Within r2SCAN, a Zn atom (bonded to 4 O; 2.81 Å from the defect) at an O vacancy holding one H (charge -1; as H on metal; the missing O was bonded to 4 Zn; nearest metals Zn at 1.9 Å, Zn at 2.1 Å, Zn at 2.1 Å, Zn at 2.8 Å and Zn at 3.0 Å) in amorphous 1:1:4 indium-gallium-zinc oxide (remark: such values missed their lab check; a learned potential made the glass; it may ionize in a larger cell; metals trap two of the electrons, and in HSE06 such forms are almost never as stable as charge +1) is found to have a quadrupole coupling C_Q of ⁶⁷Zn of 20.3 MHz and a field-gradient asymmetry η of 0.17.

Within HSE06 on r2SCAN geometries, Mo-doped SnO2 (P42/mnm, 4.17% of Sn sites substituted, 1.1×10²¹ cm⁻³) (non-SOC calculation, ordered array of neutral impurities, host at its undoped r2SCAN lattice constants) (remark: not checked against measurements) is found to have a computed mean energy of the lowest majority-spin impurity band in the gap (above the valence band edge) of 1.34 eV, a computed bottom of the lowest majority-spin impurity band in the gap (above the valence band edge) of 1.34 eV, a computed top of the lowest majority-spin impurity band in the gap (above the valence band edge) of 1.35 eV, a filling of the lowest majority-spin impurity band in the gap of 100 %, a share on Mo of the lowest majority-spin impurity band in the gap of 75 % and a share on Mo's neighbors of the lowest majority-spin impurity band in the gap of 9 %.

one Sn atom on free-standing monolayer h-BN with a single B vacancy was studied in HSE06+rVV10 on r2SCAN+rVV10 geometries (remark: not checked against measurements; the path didn't fully converge; leaving the opening costs more), where its barrier to pass through the sheet from where it lands equals 3.74 eV.

Within r2SCAN, Mo:ZrO2, monoclinic P21/c, with Mo on 6.25% and compensating vacancies on 3.12% of the cation sites (stress-free, Zr29Mo2O64 SQS supercell, one configuration) (remark: not checked against measurements) is found to have a shortest edge of the pseudocubic cell of 5.144 Å, a middle edge of the pseudocubic cell of 5.219 Å and a longest edge of the pseudocubic cell of 5.301 Å.